Simulation summary

C3H12GaN in R3m
functional: HSE06+D3(BJ)
electron effective mass: 2.74 electron masses

C7H6ClNO2 in P-1
functional: r2SCAN+D3(BJ)
remark: doubtful
electron effective mass: 4.64 electron masses

arsenic(V) chloride in C2/m, at 2 GPa
functional: rev-vdW-DF2
electron effective mass: 0.39 electron masses

C17H13F3O5S in P-1
functional: HISS
remark: doubtful
electron effective mass: 4.22 electron masses

Ca2SiTe4 in P21/m
functional: DFT (r2SCAN)
remark: doubtful
electron effective mass: 0.44 electron masses

LiCu3ZrTe4 in P-43m
functional: r2SCAN-L
electron effective mass: 1.04 electron masses

Si2H8N2 in P21/c, at 2 GPa
functional: DFT (r2SCAN)
electron effective mass: 0.59 electron masses

CsPo in Pbam, +1% biaxial strain in the (001) plane
functional: TASK
electron effective mass: 1.26 electron masses

Na2AgTlF6 in R3
functional: TPSS
electron effective mass: 0.61 electron masses

BaPdO3 in P63/mmc
functional: SCAN
electron effective mass: 1.05 electron masses

methane in I-43m, at 0.5 GPa
functional: DFT (LDA)
electron effective mass: 0.63 electron masses

K2MgCl2I2 in I4/mmm
functional: DFT (r2SCAN)
electron effective mass: 0.44 electron masses

LuGaB2O6 in R-3, +1.5% biaxial strain in the (0001) plane
functional: DFT (r2SCAN)
electron effective mass: 0.57 electron masses

BaGa2B2S7 in R32
functional: DFT (PBEsol)
electron effective mass: 0.73 electron masses

AgCuBi2O2Se2 in P-4m2
functional: DFT (r2SCAN)
electron effective mass: 0.19 electron masses

copper aluminum sulfide in P4_2/m, on the lattice of CuAlSe2
functional: SCAN
electron effective mass: 0.84 electron masses
measured: unstrained CuAlS2 (I-42d): electron mass 0.12 m_e (single crystal, exciton reflectivity analysis)

ScAgSn2Se4 in P-1, P-1 order
functional: DFT (r2SCAN)
electron effective mass: 0.55 electron masses

Mg3As2O8 in Cmce
functional: DFT (r2SCAN)
electron effective mass: 0.40 electron masses

CsCa2BiO5 in Immm
functional: AM05
electron effective mass: 0.54 electron masses

AlB2N3 in C2/m, at 1.5 GPa
functional: rev-vdW-DF2
electron effective mass: 0.61 electron masses

pyrite-type SiN2, +2.4% uniaxial strain along [001]
functional: r2SCAN+rVV10
electron effective mass: 0.62 electron masses

Zn2Zr3O8 in C2/m
functional: DFT (PBEsol)
electron effective mass: 0.68 electron masses

tin(II) selenide in I4/m, at 1 GPa
functional: DFT (PBEsol)
electron effective mass: 0.39 electron masses

POF in P21, +3.6% uniaxial strain along [001], other dimensions held
functional: DFT (LDA)
electron effective mass: 1.43 electron masses

SbSe2 in C2/m, +2% biaxial strain in the (001) plane, other dimensions held
functional: DFT (LDA)
remark: doubtful
electron effective mass: 0.20 electron masses

Al4SiO8 in C2/m
functional: DFT (r2SCAN)
electron effective mass: 0.41 electron masses

Rb2TeCl4Br2 in I4/mmm, -0.8% uniaxial strain along [110]
functional: DFT (PBEsol)
electron effective mass: 0.47 electron masses

C10H14O4Pt in P-1, at 1.5 GPa
functional: TASK
electron effective mass: 2.72 electron masses

HgI in I4/mmm
functional: r2SCAN+D3(BJ)
electron effective mass: 0.21 electron masses

ordered Mg2SI1.5Br0.5 in Cm, on the lattice of Mg4Se2I3Br
functional: PBEsol+D3
remark: doubtful
electron effective mass: 0.42 electron masses

C22H18O2 in P-1, at 2 GPa
functional: rVV10
remark: doubtful
electron effective mass: 4.89 electron masses

SrPdP6 in C2/m
functional: WC
remark: doubtful: the gap is so narrow that the bands may be inverted
electron effective mass: 0.18 electron masses